Simulation summary

Crystal  Case  Theory  Shortest O–Rh bond length between adsorbate and surface [Å]
oxygen adatom on the (111) face of rhodium with a pre-existing adlayer of 1.3 2,4-pentanedionate ligands per nm²  1.57 nm² cell, acac: acetylacetonate  rev-vdW-DF2  2.00